Simulation summary

rhombohedral Li4PrEr3Te8 in R-3m by r2SCAN+rVV10 → mean electron effective mass 0.43 m_e